Calculated properties

Within LAK + Landauer transport, the bcc Mo(001) / Cu-terminated θ-CuAl2(001) junction (listed from the bottom up, matched at 4:1 surface cells, strained by up to 2.5%, each crystal's close-packed rows turned from the last one's by 45°) (remark: the same calculation in r2SCAN missed its lab check on sharp joins of pure metals; an idealized interface; a layer is distorted or partly rebuilt; a lower structure may exist) is found to have a RA of 4.04 fΩ m², a mean reflection coefficient for electrons arriving from the bottom Mo layer of 83.7 %, a R̄ (incident from the upper CuAl₂) of 80.5 % and an areal Landauer conductance of 0.2031 ×10¹⁵ S/m².
Within PBEsol + Landauer transport, the fcc Ir(111) / 3.5 H atoms per nm² / fcc Ir(111) junction (listed from the bottom up, close-packed rows parallel, the two leads aligned) (remark: the same calculation in r2SCAN missed its lab check on sharp joins of pure metals; an idealized interface) is found to have a RA of 0.154 fΩ m², a mean electron reflectivity of 22.6 % and an areal Landauer conductance of 1.468 ×10¹⁵ S/m².